{"compound": "one Ir atom on free-standing monolayer 1H-MoS2 with three empty S columns about one ring", "method": "rev-vdW-DF2 on r2SCAN+rVV10 geometries", "remark": "the same calculation in r2SCAN+rVV10 missed its lab check", "binding energy (at its deepest site, against the free atom, positive if bound) [eV]": 7.34, "energy relative to an adatom on the pristine sheet (at its deepest site) [eV]": -3.88}
{"compound": "Si(100)-(2×1), with one H on each dimer atom", "system": "reaction Si-H* + SiH3(NSi2H6) → Si-SiH3* + disilazane (ligand exchange on a hydrogen-ended surface), 1.18 nm² cell", "method": "transition-state theory on rev-vdW-DF2//r2SCAN+rVV10", "remark": "not checked against measurements", "log10 of the rate of crossing the barrier in s⁻¹ (from the gas at 1 Torr, per free site, 100 °C)": -15.4, "log10 of the rate of crossing the barrier in s⁻¹ (from the gas at 1 Torr, per free site, 200 °C)": -12.1, "log10 of the rate of crossing the barrier in s⁻¹ (from the gas at 1 Torr, per free site, 300 °C)": -10.0, "log10 of the rate of crossing the barrier in s⁻¹ (from the gas at 1 Torr, per free site, 400 °C)": -8.5, "log10 of the rate constant of crossing the barrier in s⁻¹ (from the adsorbed state, 100 °C)": -9.1, "log10 of the rate constant of crossing the barrier in s⁻¹ (from the adsorbed state, 200 °C)": -4.6}